{"compound": "Na₆ZnSn₂", "space_group": "C2/m", "system": "ε_biax = -0.8% in the (010) plane", "method": "GGA-PBEsol", "density of states within about 0.2 eV of the Fermi level [states/eV per atom]": 0.102}
{"compound": "BaHfH6", "space_group": "R-3m", "system": "at 1.5 GPa", "method": "optB88-vdW", "density of states within about 0.2 eV of the Fermi level [states/eV per atom]": 0.079}
{"compound": "ZrW₂TiSi₄", "space_group": "Pm", "system": "ε_biax = +0.75% in the (001) plane", "method": "GGA-PBE", "density of states within about 0.2 eV of the Fermi level [states/eV per atom]": 0.665, "energy relative to the unstrained cell [meV/atom]": 1.573, "mean in-plane stress, positive in tension [GPa]": 2.236}
{"compound": "FeCo₃PtNi₃", "space_group": "P4̄m2", "system": "under uniaxial strain of +0.8% in the [001] direction", "method": "GGA-PBE", "density of states within about 0.2 eV of the Fermi level [states/eV per atom]": 1.000, "spin polarisation near the Fermi level [%]": -62.72, "largest spin moment on one atom [μB]": 2.692}
{"compound": "IrSn₄", "space_group": "Ccce", "method": "GGA-PBEsol", "density of states within about 0.2 eV of the Fermi level [states/eV per atom]": 0.389}
{"compound": "indium monotelluride", "space_group": "Fm3̄m", "method": "GGA-PBE", "density of states within about 0.2 eV of the Fermi level [states/eV per atom]": 0.507}
{"compound": "Ti2ZrMoSi4", "space_group": "Pm", "system": "+3.6% uniaxial strain along [100]", "method": "DFT-LDA", "density of states within about 0.2 eV of the Fermi level [states/eV per atom]": 0.557, "energy relative to the unstrained cell [meV/atom]": 15.48, "uniaxial stress, positive in tension [GPa]": 9.136}
{"compound": "Ge₅Si₂C", "space_group": "P3m1", "system": "under uniaxial strain of +3% in the [112̄0] direction, other dimensions fixed", "method": "DFT-LDA", "remark": "doubtful", "density of states within about 0.2 eV of the Fermi level [states/eV per atom]": 0.064}